We ran HSE06 on r2SCAN geometries on an O atom (bonded to 1 In and 3 Ga; 3.86 Å from the defect) at interstitial H (charge -1; as a hydroxyl; nearest metals Ga at 2.5 Å, Zn at 2.7 Å, In at 2.8 Å, In at 3.1 Å and In at 3.1 Å) in reduced-density amorphous InGaZnO4 (ρ = 4.75 g cm⁻³) (remark: such values missed their lab check; a learned potential made the glass; metals trap two of the electrons, and in HSE06 such forms are almost never as stable as charge +1; includes a lasting rearrangement of the glass) and found that its ¹⁷O C_Q is 3.10 MHz.